{"formula": "As2 Pd1 Ti2", "sg": "P6₃/mmc", "xc": "r2SCAN", "interband ε2 (0.5 eV)": 71, "interband ε2 (0.75 eV)": 48, "interband ε2 (1 eV)": 38, "interband ε2 (1.25 eV)": 28, "interband ε2 (1.5 eV)": 21, "interband ε2 (2 eV)": 18}
{"formula": "Ba3 Ga1 Pt3", "sg": "C2/m", "xc": "r2SCAN", "field gradient Vzz (Ga) [×10²¹ V/m²]": 6.82, "field gradient's asymmetry (Ga)": 0.35, "quadrupole coupling size (Ga) [MHz]": 28.2, "highest NQR line (Ga) [MHz]": 14.4}
{"formula": "At1 O6 Rb1 Sr2", "sg": "R3̄", "xc": "r2SCAN", "electrons per atom (filled shells, Rb 4p)": 6.0, "band centre from the valence band top (filled shells, Rb 4p) [eV]": -8.82, "electrons per atom (filled shells, At 6p)": 1.5, "band centre from the valence band top (filled shells, At 6p) [eV]": -4.82, "electrons per atom (filled shells, O 2p)": 5.1, "band centre from the valence band top (filled shells, O 2p) [eV]": -1.46}
{"formula": "As1 S3 Sc4", "sg": "I4/mmm", "xc": "r2SCAN", "bulk modulus [GPa]": 101}